Computed values

r²SCAN run on rhombohedral Ta5C3As2 (R-3m) finished: ΔHf = -0.66 eV per atom
rev-vdW-DF2 run on monoclinic PbMoSe3Te (Pm) finished: atomic volume = 25.8 A^3/atom
WC run on tetragonal TiMn2Ga (P4/mmm) finished: electronic DOS in a window of about ±0.2 eV centered on the Fermi energy = 0.516 states/eV per atom, mean Fermi velocity ⟨vF⟩ = 2.509 10⁵ m/s, spin polarization P close to the Fermi level = -53.95 %, largest local spin magnetic moment μ_spin = 1.748 Bohr magnetons
HSE06+D3(BJ) run on triclinic C10H12Cl2AuN4O2 (P-1) (remark: doubtful: a missing or small moment may come from starting with too little spin, or none) finished: electronic DOS in a window of about ±0.4 eV centered on the Fermi energy = 0.080 states/eV per atom
PET-OMAD-S (machine-learned potential) run on hexagonal Nb4Ga3 (P6/mmm), uniaxial [1-100] strain of +1% finished: atomic volume = 16.2 A^3/atom
SevenNet-l3i5 (machine-learned potential) run on tetragonal Y2OsPt3Si4 (P-4m2) (remark: without LO-TO splitting) finished: top zone-centre optical mode = 408 cm^-1
GGA-PBEsol run on orthorhombic Y3TaO7 (Cmcm), biaxially strained by -3% in the (010) plane (remark: doubtful) finished: electron effective mass m* = 1.17 mₑ
optB88-vdW run on CdZn3Se4 (I-42m) finished: elastic modulus C33 = 69.82 GPa, elastic modulus C44 = 26.46 GPa, Poisson's ratio (Voigt–Reuss–Hill average) = 0.346, longitudinal wave velocity of the polycrystalline aggregate = 4.009 km/s, polycrystalline transverse sound velocity = 1.946 km/s, θD from elastic constants = 221.8 K
optPBE-vdW run on rhombohedral MnBr3 (manganese tribromide) (R-3), ferromagnetic (10-10) planes stacked antiferromagnetically finished: net spin moment = 0.00 μB/atom
PET-OMat-S (machine-learned potential) run on CsCl-type AgSc, (001) biaxial strain, ε∥ = +1%, ε⊥ = 0 finished: E_strained − E_unstrained = 1.966 meV/atom, mean biaxial stress (tension positive) = 1.518 GPa
r²SCAN run on trigonal CSc2 (P-3m1) finished: theoretical VBM–CBM gap = 0.00 eV
HSE06 run on Ge2SnSSe2 (P-3m1) (remark: doubtful: it includes the strain energy of another functional's geometry) finished: ΔHf = -0.20 eV per atom